V_O+2H complex in a-InGaZnO (In:Ga:Zn = 2:1:1), mean over sites
functional: HSE06 (relaxed in HSE06) + transition-state theory with r²SCAN prefactors
remark: a learned potential made the glass; not checked against measurements; a larger cell would probably lower r2SCAN's barrier at some sites
common logarithm of the lowest-barrier rate per second for two H on metal sites combining into H2, q = 0, 100 °C: -4.2
common logarithm of the lowest-barrier rate per second for two H on metal sites combining into H2, q = 0, 250 °C: 0.9
common logarithm of the lowest-barrier rate per second for two H on metal sites combining into H2, q = 0, 400 °C: 3.7

rutile-phase TiO2 containing 2 Al in place of Ti and 1 vacant O site per 8 formula units, lowest arrangement found, (001) film at 0% biaxial strain, space group Cm, the ideal rutile cell's axes a ≤ b, single domain at 0 K and fixed strain
functional: PBEsol
remark: the same calculation in r2SCAN+rVV10 missed its lab check; r2SCAN+rVV10 missed a lab check of how strain shifts anatase's soft mode; undoped rutile TiO2 comes out much too soft
P_ind normal to the film (E = 1 MV/cm, softer sense): 7.05 μC/cm²
electrostatic energy density stored at 1 MV/cm in the dielectrically softer direction along the film normal: 3.52 J/cm³